DFT results

double perovskite Ca<sub>3</sub>WO<sub>6</sub> | MS2 (remark: doubtful) | directionally averaged hole effective mass (harmonic mean) 4.311 m₀
Zn2As2O7 [P-1] | MACE-MPA-0 (machine-learned potential) (remark: without LO-TO splitting) | ω<sub>max</sub>(Γ) 915 cm^-1
copper tin oxide Cu<sub>2</sub>SnO<sub>4</sub> [C2/m] | MACE-MPA-0 (machine-learned potential) (remark: without LO-TO splitting) | ω<sub>max</sub>(Γ) 584 cm^-1
CsKNa<sub>2</sub>Hg<sub>4</sub>P<sub>4</sub> [I4mm] | LDA | calculated bandgap 0.0 eV